Simulation summary

Y3Si5 on BeTe(001) by r²SCAN → interfacial energy σ -0.591 J m⁻²
bct In(001)/monoclinic HfO₂(10-1), lattice match 4 by r2SCAN+rVV10 → minimum distance across the interface d_min 2.19 Å, interface dipole 0.349 eV